Computed values

kesterite SnZnAg2Te4, neutral zinc vacancy | r²SCAN+rVV10 | vacancy-induced Δμ_tot: 0.00 μ_B
SnGaAgTe4 (I-4), neutral tellurium vacancy | r²SCAN+rVV10 | vacancy-induced Δμ_tot: 0.00 μ_B